Simulation summary

MoNiSi(110) surface [#216], 9.9 Å film by GGA-PBE -> DOS near EF (about ±0.2 eV) 1.077 states/eV per atom, spin polarization near the Fermi level 44.88 %, maximum spin magnetic moment on a single atom 0.727 μ_B
Ru2FeSi [Fm-3m], (110) surface, 6.3 Å film by r²SCAN -> DOS near EF (about ±0.2 eV) 0.706 states/eV per atom, spin polarization near the Fermi level 6.13 %, maximum spin magnetic moment on a single atom 3.274 μ_B
N3Ti2Zr [#164] by DFT-LDA -> DOS near EF (about ±0.2 eV) 0.371 states/eV per atom
HfTi5N6 [C2/m], (100) surface, 13.6 Å film by GGA-PBEsol -> DOS near EF (about ±0.2 eV) 0.411 states/eV per atom
ReWS4 [Pm], sheet, 1 layer by LDA (VWN) -> DOS near EF (about ±0.2 eV) 0.491 states/eV per atom
nickel germanide, film with its surfaces parallel to the (010) planes, about 10 Å thick, with Pt for the outermost Ni by WC -> DOS near EF (about ±0.2 eV) 0.348 states/eV per atom
PdPtSi2(010) surface [#26], 12.1 Å film by rev-vdW-DF2 -> DOS near EF (about ±0.2 eV) 0.475 states/eV per atom
molybdenum diphosphide(100) surface [#12], 11.1 Å film by GGA-PBEsol -> DOS near EF (about ±0.2 eV) 0.385 states/eV per atom
simple cubic germanium(111) surface, 9.2 Å film by GGA-PBEsol -> DOS near EF (about ±0.2 eV) 0.690 states/eV per atom
Ge2SbV(11-20) surface [#160], 5.4 Å film by GGA-PBEsol -> DOS near EF (about ±0.2 eV) 0.506 states/eV per atom
Hf3Sc [#194] by rVV10 -> DOS near EF (about ±0.2 eV) 0.737 states/eV per atom
zirconium monosulfide(10-10) surface [#194], 8.7 Å film by DFT-LDA -> DOS near EF (about ±0.2 eV) 0.949 states/eV per atom
4H-silver(0001) surface, 11.7 Å film by WC (remark: doubtful: the k-mesh, or the interpolation on it, may be too coarse) -> DOS near EF (about ±0.2 eV) 0.286 states/eV per atom
Nb2W3Mo2 [C2/m] by r²SCAN -> DOS near EF (about ±0.2 eV) 0.426 states/eV per atom
As2NiTe2Zn(100) surface [#31], 6.5 Å film by GGA-PBE -> DOS near EF (about ±0.2 eV) 0.774 states/eV per atom
PdSi2Ti [#26] by GGA-PBEsol -> DOS near EF (about ±0.2 eV) 0.428 states/eV per atom
FeB-type HfSi [Pnma] by r²SCAN -> DOS near EF (about ±0.2 eV) 0.194 states/eV per atom
iron monoboride, film with its surfaces parallel to the (001) planes, about 7 Å thick, with Ga for the outermost B by RPBE -> DOS near EF (about ±0.2 eV) 0.649 states/eV per atom, spin polarization near the Fermi level -29.72 %, maximum spin magnetic moment on a single atom 1.738 μ_B
CdSb4 [P21/c], (001) surface, 18.1 Å film by GGA-PBE (remark: doubtful) -> DOS near EF (about ±0.2 eV) 0.107 states/eV per atom
CrB-type NiZr(001) surface, 6.1 Å film by GGA-PBE -> DOS near EF (about ±0.2 eV) 1.110 states/eV per atom
HfTaS2Te2 [P2/m], sheet, 1 layer by rev-vdW-DF2 -> DOS near EF (about ±0.2 eV) 0.564 states/eV per atom
indium bismuthide, film with its surfaces parallel to the (100) planes, about 10 Å thick, with P for the outermost Bi by DFT-LDA (remark: doubtful) -> DOS near EF (about ±0.2 eV) 0.298 states/eV per atom
Al4La [#139] by WC -> DOS near EF (about ±0.2 eV) 0.504 states/eV per atom
TaNbC2 [R-3m], (11-20) surface, 7.9 Å film by GGA-PBEsol -> DOS near EF (about ±0.2 eV) 0.490 states/eV per atom